With r²SCAN, we obtain for tetragonal LaCoNb$_{2}$O$_{7}$Br in P4/mmm (+0.75% equibiaxial strain in (001)) a mean atomic volume of 15.0 Å³ per atom.
Calculations on cubic Ba$_{2}$SrScO$_{6}$ in Fm-3m (at 8 GPa) with PBEsol yield a density of states within about 0.2 eV of the Fermi energy of 1.290 states/eV per atom.